Calculated properties

TlGaO₂ [R-3m] by DFT (r2SCAN) -> volume 13 Å³ per atom
Y7Cu16O29(BO3) [P1] by hybrid DFT (HSE06) -> volume 11 Å³ per atom